## V<sub>3</sub>GeTe<sub>5</sub>Se [Fmm2]
PET-MAD-S 1.6 (machine-learned potential) results
ΔE<sub>f</sub>: -0.2 eV/atom

## MgAl3B8 [Pmmm], +2.4% biaxial strain in the (001) plane
PET-MAD-S 1.6 (machine-learned potential) results
V/N: 9 Å³/atom

## Cu<sub>5</sub>NiSn<sub>2</sub> [Pmm2]
r2SCAN meta-GGA results
DOS near E<sub>F</sub> (about ±0.2 eV): 0.327 states/eV per atom

## Hg<sub>2</sub>SSe [P3m1], biaxially strained by -1.2% in the (0001) plane
B3PW91 results
theoretical energy band gap: 0.4 eV